Crystal & Space group & Functional & Result \\
\hline
C6H9Br2IN2 & P-1 & r²SCAN with spin–orbit coupling & spin-orbit-induced spin splitting in the valence band 0.00 meV; linear spin-splitting coefficient for holes 0.00 eV Å; conduction-band spin splitting Δ_c 0.00 meV; spin-splitting coefficient α_CB 0.00 eV Å \\
monoclinic ZnGa2Br8 & C2/m & r²SCAN with spin–orbit coupling & spin-orbit-induced spin splitting in the valence band 0.00 meV; linear spin-splitting coefficient for holes 0.00 eV Å; conduction-band spin splitting Δ_c 0.00 meV; spin-splitting coefficient α_CB 0.00 eV Å \\
orthorhombic NaAg3F4 & Pmmn & r²SCAN with spin–orbit coupling & spin-orbit-induced spin splitting in the valence band 0.00 meV; linear spin-splitting coefficient for holes 0.00 eV Å; conduction-band spin splitting Δ_c 0.00 meV; spin-splitting coefficient α_CB 0.00 eV Å \\
triclinic Cs2TiSe2S & P-1 & r²SCAN with spin–orbit coupling & spin-orbit-induced spin splitting in the valence band 0.00 meV; linear spin-splitting coefficient for holes 0.00 eV Å; conduction-band spin splitting Δ_c 0.00 meV; spin-splitting coefficient α_CB 0.00 eV Å \\
C32H30Ag2N4O8 & P-1 & r²SCAN with spin–orbit coupling & spin-orbit-induced spin splitting in the valence band 0.00 meV; linear spin-splitting coefficient for holes 0.00 eV Å; conduction-band spin splitting Δ_c 0.00 meV; spin-splitting coefficient α_CB 0.00 eV Å \\
Th2N2S & P-3m1 & r²SCAN with spin–orbit coupling & spin-orbit-induced spin splitting in the valence band 0.00 meV; linear spin-splitting coefficient for holes 0.00 eV Å; conduction-band spin splitting Δ_c 0.00 meV; spin-splitting coefficient α_CB 0.00 eV Å \\
monoclinic Ca4BiSbI2 & P2/m & r²SCAN with spin–orbit coupling & spin-orbit-induced spin splitting in the valence band 0.00 meV; linear spin-splitting coefficient for holes 0.00 eV Å; conduction-band spin splitting Δ_c 0.00 meV; spin-splitting coefficient α_CB 0.00 eV Å \\
Li2BeH4 & P21/c & r²SCAN with spin–orbit coupling & spin-orbit-induced spin splitting in the valence band 0.00 meV; linear spin-splitting coefficient for holes 0.00 eV Å; conduction-band spin splitting Δ_c 0.00 meV; spin-splitting coefficient α_CB 0.00 eV Å \\
tetragonal K2Li2TeSe & P4mm & r²SCAN with spin–orbit coupling & spin-orbit-induced spin splitting in the valence band 0.00 meV; conduction-band spin splitting Δ_c 0.00 meV \\
orthorhombic NaLiCaCl4 & Imma & r²SCAN with spin–orbit coupling & spin-orbit-induced spin splitting in the valence band 0.00 meV; linear spin-splitting coefficient for holes 0.00 eV Å; conduction-band spin splitting Δ_c 0.00 meV; spin-splitting coefficient α_CB 0.00 eV Å \\
tetragonal K2Sc2P2O & I4/mmm & r²SCAN with spin–orbit coupling & spin-orbit-induced spin splitting in the valence band 0.00 meV; linear spin-splitting coefficient for holes 0.00 eV Å; conduction-band spin splitting Δ_c 0.00 meV; spin-splitting coefficient α_CB 0.00 eV Å \\
monoclinic K3Ta2S11 & C2/c & r²SCAN with spin–orbit coupling & spin-orbit-induced spin splitting in the valence band 0.00 meV; linear spin-splitting coefficient for holes 0.00 eV Å; conduction-band spin splitting Δ_c 0.00 meV; spin-splitting coefficient α_CB 0.00 eV Å \\
triclinic C11H14N4 & P-1 & r²SCAN with spin–orbit coupling & spin-orbit-induced spin splitting in the valence band 0.00 meV; linear spin-splitting coefficient for holes 0.00 eV Å; conduction-band spin splitting Δ_c 0.00 meV; spin-splitting coefficient α_CB 0.00 eV Å \\
rhombohedral Rb4LiI5 & R-3m & r²SCAN with spin–orbit coupling & spin-orbit-induced spin splitting in the valence band 0.00 meV; linear spin-splitting coefficient for holes 0.00 eV Å; conduction-band spin splitting Δ_c 0.00 meV; spin-splitting coefficient α_CB 0.00 eV Å \\
trigonal BaNb2O6 & P-31m & r²SCAN with spin–orbit coupling & spin-orbit-induced spin splitting in the valence band 0.00 meV; linear spin-splitting coefficient for holes 0.00 eV Å; conduction-band spin splitting Δ_c 0.00 meV; spin-splitting coefficient α_CB 0.00 eV Å \\
C6H6N4O3Pb & P-1 & r²SCAN with spin–orbit coupling & spin-orbit-induced spin splitting in the valence band 0.00 meV; linear spin-splitting coefficient for holes 0.00 eV Å; conduction-band spin splitting Δ_c 0.00 meV; spin-splitting coefficient α_CB 0.00 eV Å \\
tetragonal Ba4SnS5 & I4 & r²SCAN with spin–orbit coupling & spin-orbit-induced spin splitting in the valence band 0.00 meV; conduction-band spin splitting Δ_c 0.00 meV \\
rhombohedral RbNa2SbF6 & R3 & r²SCAN with spin–orbit coupling & spin-orbit-induced spin splitting in the valence band 2 meV; conduction-band spin splitting Δ_c 0.00 meV; spin-splitting coefficient α_CB 0.09 eV Å \\
orthorhombic Ra2PdH6 & Cmce & r²SCAN with spin–orbit coupling & spin-orbit-induced spin splitting in the valence band 0.00 meV; linear spin-splitting coefficient for holes 0.00 eV Å; conduction-band spin splitting Δ_c 0.00 meV; spin-splitting coefficient α_CB 0.00 eV Å \\
monoclinic RbLu(SO4)2 & P2/c & r²SCAN with spin–orbit coupling & spin-orbit-induced spin splitting in the valence band 0.00 meV; linear spin-splitting coefficient for holes 0.00 eV Å; conduction-band spin splitting Δ_c 0.00 meV; spin-splitting coefficient α_CB 0.00 eV Å \\
triclinic C9H9NO3 & P-1 & r²SCAN with spin–orbit coupling & spin-orbit-induced spin splitting in the valence band 0.00 meV; linear spin-splitting coefficient for holes 0.00 eV Å; conduction-band spin splitting Δ_c 0.00 meV; spin-splitting coefficient α_CB 0.00 eV Å \\
ZnHfTeO6 & P-31c & r²SCAN with spin–orbit coupling & spin-orbit-induced spin splitting in the valence band 0.00 meV; linear spin-splitting coefficient for holes 0.00 eV Å; conduction-band spin splitting Δ_c 0.00 meV; spin-splitting coefficient α_CB 0.00 eV Å \\
orthorhombic BiSeI & Pnma & r²SCAN with spin–orbit coupling & spin-orbit-induced spin splitting in the valence band 0.00 meV; linear spin-splitting coefficient for holes 0.00 eV Å; conduction-band spin splitting Δ_c 0.00 meV; spin-splitting coefficient α_CB 0.00 eV Å \\
AlSiSe3 & P-31m & r²SCAN with spin–orbit coupling & spin-orbit-induced spin splitting in the valence band 0.00 meV; linear spin-splitting coefficient for holes 0.00 eV Å; conduction-band spin splitting Δ_c 0.00 meV; spin-splitting coefficient α_CB 0.00 eV Å \\